Ni₅AlP (P4/mmm, #123), (001) face, spin polarization neglected / DFT-r2SCAN / vacuum work function 5.32 eV
LiPd2Al (I4/mmm), (301) surface / DFT-r2SCAN / vacuum work function 3.91 eV
NbFe4Si2 (P42/mnm), (211) surface / DFT-r2SCAN / vacuum work function 4.44 eV
Ta₃W (Pm3̄n, #223), (221) face / DFT-r2SCAN / vacuum work function 3.92 eV